Simulation summary

GeCr2VSe6 (space group R3, No. 146), Ti replacing Cr (site 2 of 2), substituted fraction x = 1/8 by r2SCAN → unit cell dimension a 6.482 angstrom, c-axis lattice parameter 17.22 angstrom, ⟨d⟩ from the doped site to its 6 NNs 2.559 angstrom, ΔV_atom/V_atom 0.515 %
PbCdSn2Se4 (space group P-1, No. 2), Sb replacing Pb, substituted fraction x = 1/4 by LDA (remark: doubtful: it includes the strain energy of another functional's geometry) → substitutional energy 1.00 eV
rutile IrO2, Pt replacing Ir, substituted fraction x = 1/8 by r²SCAN+rVV10 → density of states N(E) averaged over approximately EF ± 0.4 eV 0.453 states/eV per atom
CaGa2Al (space group Pnma, No. 62), neutral antisite Ga on the Al sublattice, pure-element reservoirs, 32-atom supercell by HSE06 (remark: doubtful: it includes the strain energy of another functional's geometry) → formation energy E_f -0.05 eV